Calculated properties

Calculations on a neutral S antisite on the W site (next to 3 S and 3 Se) in Mo2W2SSe7 (P3m1, #156) (36-atom host supercell, chemical potentials taken from the elemental phases) with DFT-PBE (remark: doubtful: it includes the strain energy of another functional's geometry) yield an E_f of 4.91 eV.
Calculations on a neutral S vacancy (site 4 of 4) in W3MoS4Te4 (Pm) (24-atom cell, from the pure elements) with DFT-PBEsol (remark: doubtful: it includes the strain energy of another functional's geometry) yield an E_f of 2.73 eV.
Calculations on a neutral Li self-interstitial in Li2Si (R-3m, #166) (24-atom cell, Si-rich growth conditions) with MS2 (remark: doubtful: it includes the strain energy of another functional's geometry) yield an E_f of -0.41 eV.
Calculations on a neutral Se antisite on the Mo site (next to 3 Se and 3 Te) in ordered MoSe0.5Te1.5 (P3m1, #156) (24-atom host supercell, chemical potentials taken from the elemental phases) with MACE-MPA-0 (machine-learned potential) (remark: doubtful: it includes the strain energy of another functional's geometry) yield an E_f of 3.95 eV.
With PET-OMat-S (machine-learned potential), we obtain for a neutral Cl vacancy (5-fold site) in Li6VCl8 (Fm-3m) (30-atom cell, from the pure elements) an E_f of 4.22 eV.
Calculations on a neutral Cu monovacancy in L12-ordered Pt3Cu (32-atom cell, Pt-rich growth conditions) with DFT-PBE yield an E_f of 0.68 eV.
Calculations on a neutral Al monovacancy (site 3 of 3) in Al3BAs4 (R3m, #160) (32-atom host supercell, chemical potentials taken from the elemental phases) with DFT-PBE (remark: doubtful: it includes the strain energy of another functional's geometry) yield an E_f of 2.83 eV.
With DFT-r2SCAN, we obtain for a neutral Na monovacancy in CdNaP (P6_3mc, #186) (24-atom host supercell, chemical potentials taken from the elemental phases) an E_f of 2.04 eV.
Calculations on a neutral In self-interstitial in InMg5 (P-62m, #189) (36-atom cell, Mg-rich growth conditions) with DFT-PBE (remark: doubtful: it includes the strain energy of another functional's geometry) yield an E_f of 2.78 eV.
Calculations on a neutral Cu monovacancy (5-fold site) in Cu2SrSb2 (P4/nmm, #129) (30-atom host supercell, chemical potentials taken from the elemental phases) with DFT-PBEsol yield an E_f of 0.26 eV.
With PET-MAD-S 1.6 (machine-learned potential), we obtain for a neutral Ru vacancy in MoRuN2 (P63/mmc) (32-atom cell, from the pure elements) an E_f of -3.33 eV.
Calculations on a neutral H interstitial in InGaO3 (R32) (40-atom cell, from the pure elements) with DFT-PBE yield an E_f of 0.97 eV.
With vdW-DF-cx, we obtain for a neutral Si monovacancy (site 1 of 2) in TiHfSi2O8 (I-4m2, #119) (36-atom host supercell, chemical potentials taken from the elemental phases) (remark: doubtful: it includes the strain energy of another functional's geometry) an E_f of 13.66 eV.
Calculations on a neutral N monovacancy (site 2 of 4) in InSc2N3 (P-3m1, #164) (36-atom host supercell, chemical potentials taken from the elemental phases) with DFT-PBE yield an E_f of 1.21 eV.
Calculations on a neutral Si vacancy (site 1 of 2) in HfZrSi2O8 (I-4) (24-atom cell, from the pure elements) with PW91 (remark: doubtful: it includes the strain energy of another functional's geometry) yield an E_f of 13.67 eV.
With PET-OMAD-S (machine-learned potential), we obtain for a neutral Ga antisite on the As site in Ga3InP3As (P3m1, #156) (32-atom host supercell, chemical potentials taken from the elemental phases) an E_f of 1.92 eV.